Task: estimate the HSE06 on r²SCAN+rVV10 geometries result for Tb-doped polar orthorhombic ZrO2 (Pca2₁) with Tb on 6.25% of cation sites and charge-compensating vacancies on 1.56% of O sites (fully relaxed Zr30Tb2O63 supercell, one special quasi-random structure) (remark: not checked against measurements; 4f levels left out).
Answer: computed band-gap energy (counting any defect levels) 5.03 eV

Task: estimate the HSE06 on r²SCAN+rVV10 geometries result for N-substituted o-ZrO2 (Pca2₁, polar) with N on 3.12% of anion sites and compensating vacancies on 1.56% of O sites ((001) film strained +2% biaxially, Zr32O61N2 model cell, polarization reversed uniformly by way of the tetragonal structure) (remark: the tetragonal structure is distorted).
Answer: computed band-gap energy (at the transition state) 4.61 eV

Q: What does HSE06 on r²SCAN+rVV10 geometries give for Ba-doped polar orthorhombic Hf0.5Zr0.5O2 (Pca2₁) with Ba on 3.12% of cation sites and charge-compensating vacancies on 1.56% of O sites ((111) thin film, +2% epitaxial strain, one Zr16Hf15BaO63 SQS supercell, lowest unconstrained path found for ferroelectric switching of 32 f.u.) (remark: the saddle is unconfirmed)?
A: The computed band-gap energy (at the transition state) is 5.62 eV.

Q: What does DFT-LDA give for a bilayer of HfSSe (Se-Hf-S from the bottom) on HfS2 in AbC BaC stacking (stacking order: bottom → top, anions: uppercase, in-plane lattices: strained to match) (remark: not checked against measurements)?
A: The computed band-gap energy is 0.26 eV.

Task: estimate the HSE06 on r²SCAN+rVV10 geometries result for HfO2:Tb (18.8 cat%) in the monoclinic P21/c phase with compensating V_O on 4.69% of sites (fully relaxed Hf26Tb6O61 supercell, one special quasi-random structure) (remark: not checked against measurements; 4f levels left out).
Answer: computed band-gap energy (counting any defect levels) 5.43 eV

Task: estimate the r²SCAN+rVV10 result for tetragonal (P42/nmc) ZrO2 with N on 3.12% and Cl on 3.12% of the anion sites (Zr32O60N2Cl2 supercell, zero stress) (remark: not checked against measurements; the tetragonal cell is distorted, and is tetragonal only on average).
Answer: computed band-gap energy (counting any defect levels) 4.03 eV

Q: What does HSE06 on r²SCAN+rVV10 geometries give for Ba,Ta:ZrO2, orthorhombic Pbcn, 6.25% Ba + 12.5% Ta on cation sites (fully relaxed Zr26Ta4Ba2O64 supercell, one special quasi-random structure) (remark: not checked against measurements)?
A: The computed band-gap energy (counting any defect levels) is 5.23 eV.

Q: What does HSE06 on r²SCAN+rVV10 geometries give for an anatase cell of 16 TiO2 units in which lead replaces 1 of the titanium atoms and fluorine replaces 2 of the oxygen atoms (lowest-energy configuration found, relaxed to zero stress, space group P-4m2) (remark: not checked against measurements)?
A: The computed band-gap energy is 2.94 eV.

Q: What does HSE06 on r²SCAN+rVV10 geometries give for (Mg, W)-codoped w-GaN with Mg on 37.5% and W on 12.5% of cation sites (no applied stress, one quasirandom Ga24Mg18W6N48 supercell, lowest-energy route found for polarity inversion of 48 f.u., path unconstrained)?
A: The computed band-gap energy (at the transition state) is 0.97 eV.

Q: What does HSE06 on r²SCAN+rVV10 geometries give for Zn-doped polar orthorhombic Hf0.5Zr0.5O2 (Pca2₁) with Zn on 3.12% of cation sites and charge-compensating vacancies on 1.56% of O sites (ε_xx = ε_yy = 0% referred to the polar phase's (111) plane, this phase's own lowest-energy orientation, one SQS realization, Zr16Hf15ZnO63) (remark: not checked against measurements)?
A: The computed band-gap energy (counting any defect levels) is 5.14 eV.

Q: What does HSE06 on r²SCAN+rVV10 geometries give for a 6-layer stack of MoS2 in AbA BcB CaC BcB CaC BcB stacking (sites lettered from the bottom, anions in capitals) (remark: not checked against measurements)?
A: The computed band-gap energy is 1.45 eV.

Task: estimate the HSE06 on r²SCAN+rVV10 geometries result for Ga-doped polar orthorhombic Hf0.5Zr0.5O2 (Pca2₁) with Ga on 12.5% of cation sites and charge-compensating vacancies on 3.12% of O sites ((001) thin film, -2% epitaxial strain, one Hf14Zr14Ga4O62 SQS supercell, lowest unconstrained path found for ferroelectric switching of 32 f.u.).
Answer: computed band-gap energy (at the transition state) 4.97 eV